DFT results

When Sc5In3 (Cmmm) is calculated with LDA (remark: doubtful: it includes the strain energy of another functional's geometry), the enthalpy of formation is -0.41 eV atom⁻¹.
When Pb7STe6 (C2/m) (+0.5% (001) biaxial strain) is calculated with GFN1-xTB (tight binding), the average volume per atom is 29.0 Å³/atom.